First-principles data

Compound & Symmetry & System & Functional & Remark & Result \\
\hline
CH$_{3}$OH* on Si-terminated t-WSi$_{2}$(112) & - & - & r²SCAN+rVV10//rev-vdW-DF2 & the same calculation in rev-vdW-DF2 missed its lab check on binding energies & harmonic free energy of adsorption at 10 Pa and 200 °C 0.33 eV; harmonic free energy of adsorption at 10 Pa and 300 °C 0.56 eV; harmonic free energy of adsorption at 10 Pa and 400 °C 0.80 eV \\
amorphous InGaZnO4 of low density (4.75 g/cm³) & - & Ga atom (bonded to 4 O; 2.87 Å from the defect) at interstitial H (charge +1; as a hydroxyl; nearest metals Ga at 2.6 Å, In at 2.8 Å, Ga at 2.9 Å, Zn at 3.0 Å and Zn at 3.4 Å) & HSE06 on r²SCAN geometries & such values missed their lab check; a learned potential made the glass & C_Q(⁷¹Ga) 20.9 MHz \\
CH$_{3}$CH$_{2}$C(O)CHCHCHCH(ads) → CH$_{3}$CH$_{2}$C(O)CHCHCHC(ads) + H(ads) on the Ru(0001) surface & - & - & harmonic transition-state theory on rev-vdW-DF2 & this method missed its lab check on barriers & log₁₀ of the forward rate constant k$_{f}$ (s⁻¹) at 200 °C 9.9; log₁₀ of the forward rate constant k$_{f}$ (s⁻¹) at 300 °C 10.4; log₁₀ of the forward rate constant k$_{f}$ (s⁻¹) at 400 °C 10.8; log10 of the reverse reaction rate per site in s⁻¹ at unit coverages and 300 °C 6.8 \\
amorphous SiO2 with 4.1 OH per nm² & - & reaction O-H* + SiMe3(NMe2) → O-SiMe3* + HNMe2 (first ligand exchange), 1.45 nm² cell & r²SCAN+rVV10 & one patch of a glass that a learned potential made & zero-point vibrational contribution to ΔE$_{ads}$ in the pre-reaction state 0.01 eV; difference in zero-point energy between the separated products and the separated reactants (products minus reactants) 0.04 eV \\
C + Os system (two neutral atoms in free space) & - & collision: head-on, energy: CM frame, electronic state: lowest found & scalar-relativistic Hartree-Fock & not checked against measurements & internuclear separation at closest approach for E = 300 eV 0.645 angstrom; internuclear separation at closest approach for E = 1000 eV 0.443 angstrom; internuclear separation at closest approach for E = 3000 eV 0.295 angstrom \\
SiH$_{3}$ adsorbed on C49 TiSi$_{2}$(021) with Si termination (a < c < b setting) & - & - & rev-vdW-DF2 & - & sum of net atomic Bader charges over the adsorbate -0.12 e; ΔΦ upon adsorption (1 adsorbate per 1.36 nm²) -0.22 eV; wavenumber of the stiffest harmonic adsorbate mode 2172 1/cm \\
a-InGaZnO (In:Ga:Zn = 1:1:4) & - & Zn atom (bonded to 3 O; to 4 O without the defect; 1.82 Å from the defect) at an O vacancy (charge 0; the missing O was bonded to 1 Ga and 2 Zn; nearest metals Zn at 1.5 Å, Ga at 1.6 Å, Zn at 1.8 Å, Zn at 3.4 Å and In at 3.6 Å) & r2SCAN & such values missed their lab check; a learned potential made the glass & ⁶⁷Zn NMR quadrupolar coupling parameter C_Q -13.4 MHz; electric field gradient asymmetry parameter 0.76 \\
Cl$_{2}$MoO$_{2}$ & Cc, No. 9 & - & RPBE//rev-vdW-DF2 & not checked against measurements; has imaginary modes & harmonic free energy of formation at 200 °C from solid Mo and O$_{2}$ gas at 1 bar and Cl$_{2}$ gas at 1 bar -1.056 eV per atom; harmonic free energy of formation at 300 °C from solid Mo and O$_{2}$ gas at 1 bar and Cl$_{2}$ gas at 1 bar -0.991 eV per atom; harmonic free energy of formation at 400 °C from solid Mo and O$_{2}$ gas at 1 bar and Cl$_{2}$ gas at 1 bar -0.928 eV per atom \\
the gas-phase dissociative ionization e⁻ + Al2Cl6 → AlCl3⁺ + AlCl3 + 2 e⁻ & - & - & ωB97M-V//ωB97X-D3(BJ) & not checked against measurements & thermodynamic threshold (T = 0 K) 12.73 eV \\
D019 Mg$_{3}$Sn & - & structure optimized with r2SCAN & HSE06 + Boltzmann transport with a constant mean free path & the same calculation in r2SCAN missed its lab check & apparent carrier concentration from the magnitude of the mean Hall coefficient at 295 K 3.23 ×10²² cm⁻³; μ$_{H}$(295 K) per nm of mean free path 1.70 cm² V⁻¹ s⁻¹ \\
diamond cubic Si & Fd-3m & Ga on Si's site next to Zn on Si's site, charge 0, spin 1/2, about Cs symmetry, nucleus: Si with 3 Si at 2.34 to 2.37 Å and 1 Ga at 2.38 Å, 4.53 Å from the atom with the most spin, mean of 2 alike & r²SCAN on HSE06 geometries & probably depends on the cell's size & spin-up minus spin-down electron count in the atom's Voronoi cell 0.018 electrons \\
removal of one fluorine atom from an isolated NbOF molecule to leave NbO & - & - & B2GP-PLYP-D3(BJ)//ωB97X-D3(BJ) & not checked against measurements & bond dissociation energy D_0 5.79 eV \\
short-circuited HfN(111)/Al$_{0.67}$Sc$_{0.33}$N(0001)/HfN(111) capacitor with a wurtzite film and Hf-terminated electrodes & - & single-domain film of 8 cation layers, zigzag-chain ordering of the minority cation, abrupt interfaces, rocksalt HfN coherently strained to the film & r²SCAN+rVV10 & not checked against measurements & lower principal misfit strain in the electrode fitted to the film (+ tensile, − compressive) 2.0 %; upper principal value of the electrode's lattice-mismatch strain when fitted to the film (positive if stretched) 2.5 % \\
bare (111) face of Pt & - & one impact of a neutral 14.3 eV Xe atom, projectile launched 45° from the normal, aimed to miss one top-layer platinum atom by 1.72 Å and another by 1.99 Å, 0 K substrate & r²SCAN molecular dynamics & one trajectory, not a mean & kinetic energy of the retained atoms at the end of the 323 fs run 2.36 eV; ΔE$_{pot}$(t$_{end}$ = 323 fs) 1.99 eV; final energy loss to the surrounding solid through damping after 323 fs 0.98 eV \\
amorphous In-Zn oxide (In:Zn = 1:1) & - & In atom (bonded to 5 O at 1.99 to 2.23 Å), defect-free, quenched sample 3 & LAK on r²SCAN geometries & such values missed their lab check, which had only other elements; a learned potential made the glass & ¹¹⁵In NQCC (C_Q) -143 MHz \\
amorphous Zr2Al2O7 & - & reaction Al-O + NH3 → Al-NH2 + H-O of one molecule with one Al-O bond, at one 1.83 Å bond picked for a low transition state, with the attacked Al bonded to 5 O, and the leaving O to 2 Al and 1 Zr at angles of 111° and 127° to the bond & r²SCAN+rVV10 & not checked against measurements; a learned potential made the glass; the search is unsure in glasses with a metal & ΔE(free molecule + empty glass → pre-reaction complex) -0.33 eV \\
gas-phase ion-pair formation e⁻ + GeMeCl3 → GeCl3⁻ + CH3⁺ + e⁻ & - & - & PBE0-D3(BJ)//ωB97X-D3(BJ) & not checked against measurements & thermodynamic threshold (T = 0 K) 9.50 eV \\
dissociative attachment of a free electron to ScHCl$_{2}$ (gas phase, products ScCl$_{2}$⁻ and H) & - & - & B2GP-PLYP-D3(BJ)//ωB97X-D3(BJ) & not checked against measurements & thermodynamic threshold (T = 0 K) 1.42 eV \\
the gas-phase dissociative electron attachment e⁻ + Se(OEt)2 → Se(OEt)⁻ + OEt & - & - & B2GP-PLYP-D3(BJ)//ωB97X-D3(BJ) & not checked against measurements; a structure keeps a stray imaginary mode & thermodynamic threshold (T = 0 K) 0.62 eV \\
monoclinic (P21/c) HfO2 with Al on 6.25% of the cation sites and Nb on 6.25% of the cation sites & - & stress-free, one quasi-random Hf28Al2Nb2O64 cell & LDA & not checked against measurements & direction-averaged optical permittivity 5.05 \\
Ge & Fd$\bar{3}$m, No. 227 & B on Ge's site at the extrinsic stacking fault on (111), charge state -1, relative to its bulk site & r²SCAN (VASP) & not checked against measurements & site energy at 1.2 Å from the fault center (cubic stacking) 0.024 eV; E$_{site}$ at d = 2.0 Å from the fault center (hexagonal layer) 0.071 eV; E$_{site}$ at d = 4.5 Å from the fault center (hexagonal layer) 0.072 eV; site energy at 5.3 Å from the fault center (cubic stacking) 0.020 eV; site energy at 8.6 Å from the fault center (cubic stacking) -0.004 eV \\
the second transition state in the aqueous oxidation of the Si-Ge bond of SiH2(OH)-Ge(GeH3)3 (a cluster model of SiGe) by H2O2 & - & 3 further explicit waters, etchant at 1 mol/L, multistep oxidation; at this point: 2 H transfers & ωB97M-V/SMD//B3LYP-D4 & - & Si(central)–Ge(leaving) Wiberg index 0.84; q$_{IAO}$(central Si) 0.94 e; leaving Ge atom charge (IAO) -0.20 e \\
Ru adatom on free-standing single-layer 1H-MoS$_{2}$ with a 21.8° tilt boundary of 5- and 7-fold rings containing Mo-Mo bonds & - & adatom binding site, substrate supercell of 120 atoms & r²SCAN+rVV10 & the cell has a second, opposite boundary & absolute HOMO level on the vacuum scale, atom side -5.45 eV; LUMO energy relative to the vacuum level on the atom's side -5.21 eV \\
baddeleyite (O$_{2}$Zr) & - & Li replacing Zr (Li$_{Zr}$), total magnetic moment 1 μB for q = 0 and 0 μB for q = -1 & HSE06 & such values missed their lab check & energy released on relaxing charge state 0 from the equilibrium geometry of charge state -1 to its own 1.43 eV; S (q = 0, from the q = -1 geometry) 36; accepting-mode phonon energy ħΩ for charge state 0, along the 0/-1 configuration coordinate 35 meV; energy released on relaxing charge state -1 from the equilibrium geometry of charge state 0 to its own 1.59 eV; S (q = -1, from the q = 0 geometry) 40; accepting-mode phonon energy ħΩ for charge state -1, along the 0/-1 configuration coordinate 36 meV \\
hydroxylated α-Al2O3(0001), with 15.3 bridging OH per nm² & - & Sn atom (bonded to 4 O, and to O of the surface) of intact adsorbed Sn(OMe)4, coverage 0.73 per nm² & HSE06 ΔSCF on r²SCAN+rVV10 geometries & its lab check passed, but had no case like this; its calibration, in a metal, may not carry over & E$_{B}$(Sn 3d5/2) (adsorbate-free surface E$_{vac}$ = 0, calibrated to one experimental line) 491.58 eV \\
Ir(111) (clean surface) & - & N atom (in C6H18N3Sn; bonded to 2 C and Sn, and to Ir of the surface; one of 2 alike) of reacted Sn(NMe2)4 (split into C6H18N3Sn (on Ir) and C2H6N (on Ir)), surface coverage 0.98 nm⁻² & r²SCAN ΔSCF on r²SCAN+rVV10 geometries & not checked against measurements; other products may be lower & N 1s binding energy shift with respect to N bound to 2 C and one Sn in gas-phase TDMASn after adding the work function of the adsorbate-free surface 0.72 eV; N 1s core-level shift in the initial-state approximation, referenced to N with 2 C and one Sn as bonded neighbors in gaseous Sn[N(CH3)2]4, with the pre-adsorption work function added 3.18 eV; final-state (screening) part of the N 1s shift (relative to N bonded to 2 C and Sn in gaseous Sn(NMe2)4, after adding the adsorbate-free surface's work function) -2.46 eV \\
the gas-phase dissociative ionization e⁻ + PMe2(OSiMe3) → PMe(OSiMe3)⁺ + CH3 + 2 e⁻ & - & - & r²SCAN-D4//ωB97X-D3(BJ) & not checked against measurements & thermodynamic threshold (T = 0 K) 9.70 eV \\
CH$_{3}$CC adsorbed on the Al/Sc-terminated Al$_{3}$Sc(111) surface & - & - & r²SCAN+rVV10//rev-vdW-DF2 & the same calculation in rev-vdW-DF2 missed its lab check & formation energy referenced to gas-phase CH$_{4}$ and H$_{2}$ 3.67 eV \\
freestanding HfO$_{2}$ membrane with (100) faces and 8 cation layers, derived from the tetragonal P42/nmc polymorph & - & indexing cell 3.6 Å × 3.6 Å × 5.2 Å, H$_{2}$O uptake of 3 per 37 Å² per side & r²SCAN on r²SCAN+rVV10 geometries & not checked against measurements; it may have no barrier to the lower form; only metastable & ΔE vs. bulk m-phase (P21/c) and free H$_{2}$O at 0 K 75.0 meV per cation \\
the gas-phase ligand exchange MoBr4 + AlCl3 → MoBr3Cl + AlBrCl2 & - & - & ωB97M-V//ωB97X-D3(BJ) & not checked against measurements & heat of reaction ΔH at 298 K 7.6 kJ mol⁻¹; Gibbs free energy of reaction at 100 °C and 1 bar -1.4 kJ mol⁻¹; Gibbs free energy of reaction at 200 °C and 1 bar -3.9 kJ mol⁻¹; Gibbs free energy of reaction at 300 °C and 1 bar -6.5 kJ mol⁻¹; Gibbs free energy of reaction at 400 °C and 1 bar -9.0 kJ mol⁻¹ \\
scission of surface-bound RhCl(CO) into surface-bound RhCl and CO on Rh(111) predosed with I to 4.0 atoms/nm² & - & in-plane cell area 1.01 nm² & r²SCAN+rVV10//rev-vdW-DF2 & this method puts whole depositions too far uphill; the slab's lower magnetic state isn't used & ΔE$_{rxn}$ (species adsorbed separately) 0.19 eV \\
a-InGaZnO (In:Ga:Zn = 1:1:2) & - & O atom (bonded to 1 In and 2 Ga; 3.66 Å from the defect) at interstitial H (charge -1; as a hydroxyl; nearest metals Ga at 2.4 Å, In at 2.6 Å, Zn at 2.9 Å, Ga at 3.1 Å and Ga at 3.3 Å) & LAK on r²SCAN geometries & such values missed their lab check; a learned potential made the glass; metals trap two of the electrons, and in HSE06 such forms are almost never as stable as charge +1; includes a lasting rearrangement of the glass & oxygen-17 quadrupolar coupling C_Q 5.06 MHz \\